Calculated properties

With GGA-PBEsol, we obtain for monoclinic TiNb5Cr2C4 (Pm) a mean distance from Cr to its 3 nearest neighbours of 1.987 Å.